First-principles data

Compound & Symmetry & Case & Method & Remark & Result \\
\hline
Sn4CdHgSe2Te4 & C2 & - & GGA-PBEsol & - & density of electronic states g(E) within roughly 0.4 eV on either side of the Fermi level 0.343 states/eV per atom; E_mix (ref. Sn₂HgSeTe₂ and Sn₂CdSeTe₂, both Imm2) 2.539 meV per atom \\
SnAlPt₅ & P4/mmm, #123 & neutral vacant platinum site (11-fold site), periodic cell with 28 atoms & HSE & - & density of electronic states g(E) within roughly 0.4 eV on either side of the Fermi level 0.333 states/eV per atom \\
Ru₆MgAs₄ & P6̄m2, #187 & substitutional gold on the ruthenium site (4-fold site), 1 out of 18 & HSE & - & density of electronic states g(E) within roughly 0.4 eV on either side of the Fermi level 0.357 states/eV per atom \\
Al₄Ni₃Co & C2/m, #12 & - & HSE & - & density of electronic states g(E) within roughly 0.4 eV on either side of the Fermi level 0.228 states/eV per atom; spin polarization P close to the Fermi level -3.05 %; largest on-site spin moment 1.441 Bohr magnetons \\
ThRuSi3 & I4mm & neutral H interstitial, 25-atom cell & r²SCAN & - & density of electronic states g(E) within roughly 0.4 eV on either side of the Fermi level 0.336 states/eV per atom \\
GaPdHf & P6̄2c, #190 & substitutional lithium on the palladium site (10-fold site), 1 out of 12 & r²SCAN+rVV10 & - & density of electronic states g(E) within roughly 0.4 eV on either side of the Fermi level 0.377 states/eV per atom \\
TaNi6Zn & P-6m2 & neutral Zn-on-Ni antisite (site 1 of 2), 24-atom cell & GGA-PBEsol & doubtful: the average over energy may be far from the value at the Fermi level itself, and can even change the other way & density of electronic states g(E) within roughly 0.4 eV on either side of the Fermi level 0.593 states/eV per atom \\
SnPd₈ & I4/mmm, #139 & - & r²SCAN & - & density of electronic states g(E) within roughly 0.4 eV on either side of the Fermi level 0.961 states/eV per atom \\
β-cobalt metal & - & substitutional beryllium impurity, 1 out of 27 & LDA & - & density of electronic states g(E) within roughly 0.4 eV on either side of the Fermi level 1.284 states/eV per atom; spin polarization P close to the Fermi level -42.35 %; total magnetization of the cell 40.01 Bohr magnetons; largest on-site spin moment 1.547 Bohr magnetons \\
Al₄Cu₄WTa₃ & Cm, #8 & substitutional zirconium on the tantalum site (next to 5 Al, 7 Cu, 3 Ta and 1 W), 16.7% Zr substitution & optB88-vdW & doubtful: the average over energy may be far from the value at the Fermi level itself, and can even change the other way & density of electronic states g(E) within roughly 0.4 eV on either side of the Fermi level 0.530 states/eV per atom \\
Hf4Ta4MnRu7 & P-43m & - & GGA-PBEsol & - & density of electronic states g(E) within roughly 0.4 eV on either side of the Fermi level 0.794 states/eV per atom; largest normal-mode wavenumber at the simulation cell's Brillouin-zone center 226.4 cm^-1; E_mix (ref. HfTaMn₂ and HfTaRu₂, both Fm3̄m) -20.90 meV per atom \\
NbW3S7Te & P3m1 & P substituting for S (site 4 of 7), 1 in 21 & OFR2 & - & density of electronic states g(E) within roughly 0.4 eV on either side of the Fermi level 0.351 states/eV per atom \\
TiMn₂AgLiSe₆ & P312, #149 & - & MS1 & - & density of electronic states g(E) within roughly 0.4 eV on either side of the Fermi level 0.319 states/eV per atom; spin polarization P close to the Fermi level 91.02 %; largest on-site spin moment 4.196 Bohr magnetons \\
Ga₂Ru₃Mg₃B & P6̄2m, #189 & - & HSE & - & density of electronic states g(E) within roughly 0.4 eV on either side of the Fermi level 0.308 states/eV per atom \\
PdZrAs & P31m, #157 & - & r²SCAN-L & - & density of electronic states g(E) within roughly 0.4 eV on either side of the Fermi level 0.615 states/eV per atom \\
Ti2Rh3Cu & P-3m1 & - & rev-vdW-DF2 & - & density of electronic states g(E) within roughly 0.4 eV on either side of the Fermi level 0.440 states/eV per atom \\